- otherwise H-covered Si(110), reaction SiH2CH3* → SiH* + CH4(g) (elimination from an adsorbed fragment; the group's CH3 leaves with one of its own H atoms) at two bonded surface atoms (Si-SiH2CH3 and Si-H), 1.25 nm² cell: transition-state theory on r²SCAN+rVV10 (remark: not checked against measurements) base-10 logarithm of the rate constant (s⁻¹) at 400 °C, with the start of the path as the reference state -6.7, base-10 logarithm of the rate constant (s⁻¹) at 600 °C, with the start of the path as the reference state -2.0, base-10 logarithm of the rate constant (s⁻¹) at 800 °C, with the start of the path as the reference state 0.9, base-10 logarithm of the rate constant (s⁻¹) at 1000 °C, with the start of the path as the reference state 2.9